Computed values

The reaction Zr* + 4 F* + 3 Hdmae(g) → Zr vacancy + ZrF(dmae)3(g) + 3 HF(g) (dmae = 2-dimethylaminoethoxide) at a top Zr atom (originally bonded to 6 F) on β-ZrF₄(100) surface (A = 1.54 nm² per surface cell) was studied in ωB97M-V//r2SCAN+rVV10 (remark: r2SCAN+rVV10 missed its lab check on which materials etch), where its ΔE_overall per atom removed equals 3.42 eV. Within PBEsol on r2SCAN geometries, vacancy-mediated Ni diffusion in tetragonal NbAl₃ (No. 139) (substitutional on the Al site, paired with V_Al) (remark: not checked against measurements) is found to have a solute–vacancy binding energy (positive = attractive) of -0.21 eV. Within r2SCAN+rVV10, a surface N atom (bonded to 3 Al, and to Si of the adsorbate; 0.1 Å above the adsorbate-free surface's top heavy atom) beside reacted SiH3(NiPr2) (split into C6H16NSi (on Al and N) and H (on Al)) on pristine AlN (101̄0) facet (surface coverage 1.08 nm⁻²) (remark: other products may be lower) is found to have a N-Al bond length (min) of 1.93 angstrom, a d_max(N–Al) of 1.98 angstrom and a bond length between surface N and adsorbate Si of 1.72 angstrom. Ta at an interstitial site in zinc-blende GaAs (charge +2, spin 3/2, about Td symmetry, nucleus: Ga with 4 As at 2.37 to 2.54 Å and 1 Ta at 2.68 Å, 2.68 Å from the atom with the most spin, mean of 4 alike) was studied in hybrid DFT (HSE06) (remark: the isotropic part lacks core polarization), where its smallest-magnitude principal value of the ⁶⁹Ga hyperfine tensor equals -20.9 MHz, its ⁶⁹Ga principal hyperfine coupling constant (second largest in magnitude) equals -29.5 MHz and its principal value of A(⁶⁹Ga) with the greatest magnitude equals -29.5 MHz. Within rev-vdW-DF2, an ordered monolayer of the phosphonic acid C6H7O3P (R-PO(OH)2 → RPO3H* + H*, R = phenyl, H* on a surface anion) on bare tetragonal SrTiO3(001), SrO-ended (2-molecule cell, 2.2 molecules/nm²) (remark: this kind of calculation missed its lab check; such tilts were far too large; protons moved, so the layer isn't quite the equation's product; includes a rearrangement of the surface) is found to have a tail tilt ⟨θ⟩ from the surface normal of 29.5 degrees. A surface O atom (bonded to 2 Zr, and to Zn of the adsorbate; 0.1 Å above the adsorbate-free surface's top heavy atom; one of 2 alike) beside the adsorbed product of the step ZnEt* → Zn* + Et* (earlier: ZnEt2 dissociates at its bond to Et) on bare (1̄11) surface of monoclinic ZrO₂ (surface coverage 0.75 nm⁻²) was studied in r2SCAN ΔSCF on r2SCAN+rVV10 geometries (remark: its lab check passed, but had no case like this; the product may have lower forms), where its E_B(O 1s) (adsorbate-free surface E_vac = 0, calibrated to one experimental line) equals 534.97 eV, its O 1s binding energy shift relative to the substrate peak equals -0.18 eV, its initial-state O 1s chemical shift referenced to the substrate signal equals -0.28 eV and its screening component of the substrate-referenced oxygen 1s binding-energy shift equals 0.10 eV. Within r2SCAN+rVV10//rev-vdW-DF2, HCOOH* → CHOH* + O* on Ru(101̄5) already carrying 8.9 × 10¹⁴ CO/cm² (lateral cell area: 1.35 nm²) (remark: the same calculation in rev-vdW-DF2 missed its lab check on clean surfaces' barriers; the layer rearranges into a higher form than its reference, and a lower one may exist; the barrier may be too high, as the path starts above the reactants' lowest state; the search may have missed a lower arrangement of the layer) is found to have a barrier height from the adsorbed reactant to the transition state of 1.26 eV and a reverse activation energy relative to the separately adsorbed products of 0.92 eV. Within PBEsol on HSE06 geometries, the vacancy–Si complex (v_{O}–Si_{La}) in A-type La₂O₃ (charge +2, spin 1/2, on the O site with 6 La at a mean 2.73 Å, about Cs symmetry, nucleus: La with 7 O at 2.38 to 2.75 Å, 6.13 Å from the atom with the most spin) is found to have a spin-up minus spin-down electron count in the atom's Voronoi cell of 0.002 electrons. Within LAK on r2SCAN geometries, an O atom (bonded to 4 Zn; 3.63 Å from the defect) at interstitial H (charge -1; as a hydroxyl; nearest metals Zn at 2.5 Å, Zn at 2.6 Å, Zn at 3.0 Å, Ga at 3.0 Å and Zn at 3.2 Å) in amorphous Ga-Zn oxide (Ga:Zn = 1:1) (remark: such values missed their lab check; a learned potential made the glass; metals trap two of the electrons) is found to have a nuclear quadrupole coupling constant C_Q of ¹⁷O of 1.86 MHz. The Zn–Te complex (Zn_{Si}–Te_{Si}) in diamond cubic Si (No. 227) (charge +1, spin 1/2, about Cs symmetry, nucleus: Si with 3 Si at 2.32 to 2.36 Å and 1 Zn at 2.39 Å, with the most spin, mean of 2 alike) was studied in hybrid DFT (HSE06) (remark: probably depends on the cell's size; the isotropic part lacks core polarization), where its ²⁹Si A-tensor principal component of least magnitude equals -22.6 MHz, its ²⁹Si principal hyperfine coupling constant (intermediate in magnitude) equals -23.7 MHz and its largest-magnitude principal component of A(²⁹Si) equals -84.3 MHz. Within DFT (r2SCAN), vacancy-mediated Ga diffusion on the Al sublattice in zinc-blende AlAs (No. 216) (path: the lowest for long-range travel, charge -3) (remark: a rival form or path lies close; not checked against measurements) is found to have a lowest eigenvalue of the saddle-point elastic dipole tensor relative to the orientation-averaged ground state (positive for lattice expansion) of -3.3 eV, a second-largest eigenvalue of the migration dipole tensor P_sad − ⟨P_gs⟩, ground state averaged over its orientations, positive sign for dilation of -1.3 eV and a ΔP_max, largest principal elastic dipole of the transition state after subtracting the orientation-averaged ground-state dipole (positive for dilatation of the crystal) of 4.6 eV. A Si dangling bond (backed by two Si and one Ge, a centre of the Pb family) near the interface of SiO₂ on pseudomorphic Si₀.₇₅Ge₀.₂₅(001) with the in-plane lattice constant of Si (0.9 Å into the Si0.75Ge0.25 from interface 1, total charge -1, reaction: Si-H → bare Si + H in a nearby bond) was studied in HISS (remark: one path at one site in one model; the bonds that change differ from those named; the products have a lower arrangement; the same calculation in HSE06 missed its lab check), where its reverse energy barrier equals 0.04 eV. An O atom (bonded to 4 In; 2.96 Å from the defect) at interstitial H (charge +1; as a hydroxyl; nearest metals In at 2.5 Å, In at 2.6 Å, In at 2.6 Å, In at 2.7 Å and Ga at 2.8 Å) in amorphous In-Ga-Zn oxide (In:Ga:Zn = 4:1:1) was studied in DFT (r2SCAN) (remark: not checked against measurements; a learned potential made the glass; without the cell's charged background, about 0.2 eV higher per unit of positive charge; with the core hole its sign may differ), where its initial-state O 1s core-level binding energy shift relative to the O average in the defect-free film equals 0.12 eV and its O 1s binding energy shift without final-state effects, relative to the same atom in the absence of the defect equals -0.05 eV. Within DFT (PBEsol), diffusion of the Si self-interstitial along the (211) twin boundary in C11b WSi2 (remark: not checked against measurements) is found to have a point-defect segregation energy from bulk WSi₂ (negative if exothermic) of -3.98 eV. Within harmonic transition-state theory on r2SCAN+rVV10//rev-vdW-DF2, the reaction Co(iPr-amd)2* → Co(iPr-amd)* + iPr-amd* on Si-terminated CoSi2(111) (iPr-amd: N,N'-diisopropylacetamidinate) (remark: the same calculation in rev-vdW-DF2 missed its lab check on barriers; may be bound too weakly, as this method favours another spin) is found to have a log10 of the forward rate coefficient in s⁻¹ at 200 °C of 7.7, a log10 of the forward rate coefficient in s⁻¹ at 300 °C of 8.5, a log10 of the forward rate coefficient in s⁻¹ at 400 °C of 9.1 and a common logarithm of the rate constant of the back reaction in s⁻¹ per site, at 300 °C and unit coverages of -12.1. Within r2SCAN+rVV10, an N atom (bonded to 2 H and C, and to Al of the surface) of intact adsorbed EtNH2 on pristine NiAl (110) facet (surface coverage 1.08 nm⁻²) is found to have an internuclear distance of the nitrogen-hydrogen bond of 1.02 angstrom, an internuclear distance of the nitrogen-carbon bond of 1.48 angstrom, an adsorbate–surface N–Al bond length of 2.06 angstrom and a height z (z = 0 at the top heavy atom of the adsorbate-free surface) of 2.2 angstrom. Ru(EtCp)2 adsorbed on bare GaN(10-10) (molecular adsorption, coverage 0.55 nm⁻²) was studied in rev-vdW-DF2//r2SCAN+rVV10 (remark: not checked against measurements; partly dissociated, with a bond stretched by over 18%), where its E_ad (negative values indicate attraction to the surface) equals -1.84 eV. Within DD-PBE0 on HSE06 geometries, the N–F complex (N_{O}–F_{O}) in argutite (GeO₂) (charge +1, spin 1/2, about C2v symmetry, nucleus: Ge with 4 O at 1.81 to 1.89 Å, 1 N at 1.89 Å and 1 F at 2.07 Å, 1.89 Å from the atom with the most spin, mean of 2 alike) is found to have a germanium-73 quadrupole coupling constant (QCC) of 44.6 MHz and a spin-up minus spin-down electron count in the atom's Voronoi cell of -0.008 electrons. Within PBEsol at r2SCAN's lattice, Si on C's site next to Ti on Si's site in 4H-SiC (P63mc) (4H polytype, charge +3, Cs symmetry, local vibrational mode: the 2nd highest of 6, mostly of atoms other than the defect's Si, in a phonon gap) (remark: its lab check passed, but had no case like this; the ground state's spin is unsure) is found to have a harmonic vibrational wavenumber of 703 cm^-1. A C atom (in C4H12N2Zr; bonded to 3 H and N; one of 4 alike) of the adsorbed product of the step O-H* + O-Zr(NMe2)3* → (O)2Zr(NMe2)2* + HNMe2 (earlier: Zr(NMe2)4 binds at O-H and loses NMe2 as HNMe2) on hydroxylated m-HfO₂(1̄11) slab with 2.3 singly coordinated and 2.3 bridge-bonded OH groups per nm² of surface (surface coverage 0.76 nm⁻²) was studied in r2SCAN ΔSCF on r2SCAN+rVV10 geometries (remark: not checked against measurements; the product may have lower forms), where its C 1s core-level shift (CLS) vs. gas-phase Zr(NMe2)4 C bonded to 3 H and N, mean of 8 alike atoms equals -0.40 eV, its initial-state part of the C 1s shift (relative to C bonded to 3 H and N in gaseous Zr(NMe2)4, a mean over 8 such atoms) equals 0.42 eV and its final-state (screening) part of the C 1s shift relative to C bonded to 3 H and N in gaseous Zr(NMe2)4, a mean over 8 such atoms equals -0.82 eV. Within r2SCAN+rVV10, the reaction Zr* + PEt3(g) → Zr(PEt3)* at a top Zr atom (originally bonded to 6 F; already out on the surface, 6.4 Å from its lattice site) on fluorine-terminated m-ZrO₂(1̄11) with a F surface density of 18.0 nm⁻² (restructured surface, 1.33 nm² supercell) (remark: not checked against measurements; a state may be metastable; the surface has many rebuilt forms, and lower ones may exist; the surface is metastable, as it has a lower form) is found to have a reaction energy of the ligand uptake step of -1.96 eV. Within rev-vdW-DF2, Al(CH₃)₃ on Al/Sc-terminated Al₃Sc(111) in the presence of preadsorbed iodine (5.2 × 10¹⁴ atoms/cm²) (lateral cell area: 1.16 nm²) (remark: this method missed its lab check on clean surfaces; it binds differently on the clean surface) is found to have a ΔΔE_ads vs. clean surface (positive = weaker binding) of 0.50 eV. Within DFT (r2SCAN), an O atom (bonded to 1 In and 2 Zn; to 1 In and 3 Zn without the defect; 3.06 Å from the defect) at an O vacancy with one H 3.0 Å away (charge -1; as H on metal; the missing O was bonded to 1 In and 3 Zn; the metals nearest to the vacant site are Zn at 1.4 Å, Zn at 1.5 Å, In at 2.1 Å, Zn at 2.5 Å and Zn at 3.2 Å) in a-In-Zn-O (cation ratio In:Zn = 1:3) (remark: such values missed their lab check; a learned potential made the glass; it may ionize in a larger cell; metals trap two of the electrons, and in HSE06 such forms are almost never as stable as charge +1) is found to have a nuclear quadrupole coupling constant C_Q of ¹⁷O of 3.54 MHz and an EFG tensor asymmetry of 0.30. An ordered monolayer of the alcohol C8H18O (R-OH → RO* + ½ H2, R = octyl) on pristine Rh(111) (2-molecule cell, 4.6 molecules/nm²) was studied in BEEF-vdW on rev-vdW-DF2 geometries (remark: not checked against measurements), where its energy change per molecule on reaction of the gas with the uncoated surface (negative if energy is released) equals -0.44 eV and its Φ_bare equals 5.36 eV. interstitial H near the Si(001)/Si₃N₄ interface (site in a-Si₃N₄ at 0.4 Å from interface no. 1, bound to 1 N in the +1 state and to 1 Si in the -1 state) was studied in hybrid DFT (HSE06) (remark: one site in one model; its depth differs with its charge; this method missed its lab check), where its +1/-1 CTL with respect to the VBM of Si equals 1.03 eV, its separation of the Si conduction-band bottom from the +1/-1 charge-state transition level, E_CBM − ε equals 0.09 eV, its thermodynamic charge-state transition energy (+1/-1) measured from the valence band top of amorphous Si₃N₄ equals 2.53 eV and its (+1/-1) charge transition level below the CBM of amorphous Si₃N₄ equals 1.91 eV. Within HSE06-D3(BJ)//r2SCAN+rVV10, the reaction O-H* + Co(EtCp)2 → O-Co(EtCp)* + EtCpH (first ligand exchange) on α-cristobalite SiO2(101) with 4.9 single silanols per nm² (1.63 nm² cell) (remark: r2SCAN+rVV10 missed its lab check on barriers; a spin crossing wasn't calculated; its electronic state is in doubt) is found to have a ΔE‡ (from the adsorbed state) of 1.28 eV, a saddle-point energy relative to the separated reactants of 0.32 eV, a reverse barrier from the adsorbed products of 0.51 eV and an overall activation energy, largest rise from any state to a later one, with desorption included of 1.28 eV. An O atom (bonded to 2 Ga and 1 Zn; 2.58 Å from the defect) at an O vacancy holding two H (charge 0; as two H on metals; the missing O was bonded to 2 Ga and 1 Zn; nearest metals Ga at 1.7 Å, Zn at 1.8 Å, Ga at 2.1 Å, Ga at 3.0 Å and Ga at 3.3 Å) in a-Ga-Zn-O (cation ratio Ga:Zn = 2:1) was studied in LAK on r2SCAN geometries (remark: such values missed their lab check; a learned potential made the glass), where its nuclear quadrupole coupling constant C_Q of ¹⁷O equals 5.12 MHz. Within harmonic transition-state theory on r2SCAN+rVV10//rev-vdW-DF2, H transfer from adsorbed CH₃CH₂OH to the surface, leaving adsorbed CH₃CH₂O, on Ir(111) already bearing 1.9 MeCp ligands per square nanometer (lateral cell area: 1.61 nm²) (remark: the same calculation in rev-vdW-DF2 missed its lab check on clean surfaces' barriers) is found to have a log10 of the forward rate coefficient in s⁻¹ at 200 °C of 7.0, a log10 of the forward rate coefficient in s⁻¹ at 300 °C of 7.9, a log10 of the forward rate coefficient in s⁻¹ at 400 °C of 8.6 and a common logarithm of the rate constant of the back reaction in s⁻¹ per site, at 300 °C and unit coverages of 7.9. The W–N complex (W_{In}–N_{O}) in bixbyite In₂O₃ (charge +2, C1 symmetry, local vibrational mode: the 4th highest of 6, in a phonon gap) was studied in DFT (r2SCAN), where its KE(defect N)/KE(mode) equals 0.15, its normalized kinetic energy distribution (KED) weight in the mode for a neighboring O atom 2.65 Å away from the defect's N equals 0.15, its normalized kinetic energy distribution (KED) weight in the mode for a neighboring O atom 2.73 Å away from the defect's N equals 0.08, its mode KE fraction on one nearby O equals 0.07, its mode KE fraction on one W (1.80 Å from defect N) equals 0.07 and its normalized kinetic energy distribution (KED) weight in the mode for a neighboring O atom 2.87 Å away from the defect's N equals 0.04. monoclinic Ga₂O₃ (No. 12) (prototype: β-Ga2O3, cell: b < c < a, beta = 104°, compression ∥ [001], other σ_ij = 0) was studied in DFT (r2SCAN) (remark: past the first instability in r2SCAN), where its separation of the gallium–oxygen neighbours most extended by the load at 24% applied compressive strain equals 2.225 angstrom, its separation of the gallium–oxygen neighbours most extended by the load at 24.2% applied compressive strain equals 2.230 angstrom, its separation of the gallium–oxygen neighbours most extended by the load at 24.5% applied compressive strain equals 2.213 angstrom, its separation of the gallium–oxygen neighbours most extended by the load at 25% applied compressive strain equals 2.202 angstrom, its separation of the gallium–oxygen neighbours most extended by the load at 25.5% applied compressive strain equals 2.237 angstrom and its separation of the gallium–oxygen neighbours most extended by the load at 26% applied compressive strain equals 2.315 angstrom. Within r2SCAN+rVV10//rev-vdW-DF2, the reaction O2* → 2 O* on Si-terminated ZrSi2(021) (axes c < a < b) (remark: the same calculation in rev-vdW-DF2 missed its lab check; it probably has a faster way to split; the saddle is mainly another motion than the bond's breaking) is found to have a barrier height from the adsorbed reactant to the transition state of 0.10 eV and a saddle-point energy with respect to the gaseous reactant of -2.74 eV. Within rev-vdW-DF2, a 6-layer stack of BN in Ab Bc Ca Bc Ca Bc stacking (site order: bottom to top, uppercase = anion) (remark: not checked against measurements) is found to have a valence-band maximum (VBM) vs. vacuum above the slab of -5.897 eV and an E_C − E_vac,top of -1.770 eV.